Calculated properties

When an AB-type thermal ALD process for Rh on Rh(100) (A = Rh(cod)Cp, B = O3) (doses: 10 Pa for 2 s then 100 Pa for 10 s, with 5 s purges, cod: 1,5-cyclooctadiene) is calculated with a mean-field microkinetic model on optB88-vdW//rev-vdW-DF2 (worse than guessing on published processes) (remark: this model missed its lab check; the model has no sink for the precursor's carbon, so any that stays limits growth; saturation is unsure, as dense layers rebuild the surface; no growth of Rh, with solid RhO2 favoured; that may be false, as this functional puts deposition too far uphill), the net Rh growth per cycle (100 °C) is 0.00 atoms/nm².